Formula & Space group & Case & Method & Average surface formation energy [J m⁻²] & Mean tensile surface stress τ (in-plane average) [N/m] \\
\hline
Y₄Rh₃Zn & Pmmm & (010) face, top layer Y₂Rh₂, then Y₂RhZn and, on the other side, top layer Y₂RhZn, then Y₂Rh₂ & DFT-r2SCAN & 1.25 & 1.5 \\
Y₃SnC & Pm3̄m & (100) face, top layer YSn, then Y₂C and, on the other side, top layer Y₂C, then YSn & DFT-r2SCAN & 1.06 & 1.7 \\
Ti₆Pb₂O & P3̄m1 & (0001) face, top layer O, then Pb and, on the other side, top layer Pb, then 3 Ti & DFT-r2SCAN & 1.23 & 1.1 \\
ordered Ta₀.₅Nb₀.₅Mn & P4/mmm & (001) face, top layer Mn, then Ta and, on the other side, top layer Nb, then Mn & DFT-r2SCAN & 3.64 & 2.8 \\
ordered Ta₀.₅Nb₂.₅C₂ & C2/m & (001) face, top layer Nb, then Nb and C and, on the other side, top layer Nb, then C & DFT-r2SCAN & 2.87 & 0.9 \\
CaPd₂Al₃ & P6/mmm & (112̄0) face, top layer Ca₃Pd₂Al, then 2 Al and, on the other side, top layer 2 Al, then Al & DFT-r2SCAN & 1.33 & 1.0 \\
SrIr₂P₂ & P3₂21 & (101̄1) face, top layer P, then Ir and, on the other side, top layer SrIr, then P & DFT-r2SCAN & 1.40 & 0.5 \\
SrPd₂Ge₂ & I4/mmm & (001) face, top layer Sr, then Ge and, on the other side, top layer Ge, then 2 Pd & DFT-r2SCAN & 1.00 & 0.3 \\
L12 Ni₃Cu & - & (100) face, top layer NiCu, then 2 Ni and, on the other side, top layer 2 Ni, then NiCu & DFT-r2SCAN & 2.32 & 2.2 \\
AgCr₂Te₄ & Fd3̄m & (110) face, top layer Te, then Cr and, on the other side, top layer AgCrTe₂, then Te & r²SCAN+rVV10 & 0.79 & 0.7 \\
CuMg6ZnO8 & P4/mmm & (001) surface, ending in MgZnO2 over Mg2O2 and, on the other side, ending in Mg2O2 over CuMgO2 & DFT-r2SCAN & 1.02 & 3.7 \\
LaMgPd & P6̄2m & (0001) face, top layer Mg₃Pd₂, then La₃Pd and, on the other side, top layer La₃Pd, then Mg₃Pd₂ & DFT-r2SCAN & 1.03 & 1.1 \\